Simulation summary

Formula, Case, Functional, Remark, Result
diamond cubic Si, "Sb-Zn pair (Sb_Si–Zn_Si), charge 0, spin 1/2, about Cs symmetry, nucleus: Si with 4 Si at 2.35 to 2.36 Å, 3.79 Å from the atom with the most spin, mean of 2 alike, the higher in isotropic coupling's size of 2 such", DD-PBE0 on HSE06 geometries, probably depends on the cell's size, ∫(ρ↑ − ρ↓) dV over the atom's Voronoi cell 0.017 electrons
4H-SiC, "F-for-C substitution (F_C), 4H polytype, charge 0, spin 1/2, on the quasi-cubic site of C, about Cs symmetry, nucleus: Si with 4 C at 1.89 to 1.90 Å, 2.65 Å from the atom with the most spin, mean of 2 alike", HSE06, -, ∫(ρ↑ − ρ↓) dV over the atom's Voronoi cell 0.065 electrons; net s-electron spin within the atom's projector augmented-wave sphere 0.002 electrons; site-projected net spin of p character (PAW sphere) 0.003 electrons; d-orbital spin population in the atom's PAW sphere 0.017 electrons